Simulation summary

## Ag2Se in No. 225, (001) in-plane biaxial strain of +2.4%, no out-of-plane cell relaxation
DFT-PBE results
frequency of the lowest Γ-point optical mode (negative values denote imaginary frequencies): -43.26 1/cm